Calculated properties

| formula | space group | system | functional | mean distance to the nearest neighbour [Å] | distance between the film's outermost nuclei [Å] | shortest distance between two atoms [Å] |
|---|---|---|---|---|---|---|
| KRuPb₂O₆ (010) surface | P2₁/c, No. 14 | slab thickness = 6.3 Å | DFT (PBEsol) | 2.041 | 5.060 | 1.789 |
| Cu₆Zn₅Ge (001) surface | P2/m, No. 10 | slab thickness = 12.7 Å | r2SCAN meta-GGA | 2.561 | 11.18 | 2.532 |
| Y2Sc5N7 | C2/m | (001) surface, 14.3 Å film | HSE06 hybrid DFT | 2.155 | 13.30 | 1.985 |
| Zr₃Ir (100) surface | I4̄2m, No. 121 | slab thickness = 13.3 Å | r2SCAN meta-GGA | 2.671 | 12.37 | 2.503 |
| hcp Ag | P63/mmc | (10-11) surface, 6.6 Å film | r2SCAN meta-GGA | 2.859 | 4.647 | 2.846 |
| Au2GaSn2 | Cmc21 | (010) surface, 13.0 Å film | r2SCAN meta-GGA | 2.694 | 10.48 | 2.528 |
| Pb₄SnSSe₄ (100) surface | I4/m, No. 87 | slab thickness = 9.5 Å | HSE06 hybrid DFT | 2.805 | 8.509 | 2.761 |
| Bi₃TeSe₃ (010) surface | P2₁/m, No. 11 | slab thickness = 10.1 Å | r2SCAN meta-GGA | 2.760 | 8.775 | 2.641 |
| Sn₃SeTe₂ (112̄0) surface | P3̄m1, No. 164 | slab thickness = 8.7 Å | r2SCAN meta-GGA | 2.866 | 6.788 | 2.764 |
| CoNiCu₄ (010) surface | Cm, No. 8 | slab thickness = 4.9 Å | DFT (PBEsol) | 2.363 | 3.611 | 2.196 |
| ZnGa₄Al₅ (110) surface | P2/m, No. 10 | slab thickness = 6.1 Å | DFT (PBEsol) | 2.803 | 4.473 | 2.737 |
| HgAs₂ (101̄1) surface | P3̄m1, No. 164 | slab thickness = 8.4 Å | DFT (PBEsol) | 2.624 | 7.731 | 2.476 |